DFT results

CoLaBC in Cc, #9 was studied in r2SCAN, where its energy of mixing from LaCoC2 and LaCoB2 in the Cc structure equals -14.61 meV/atom.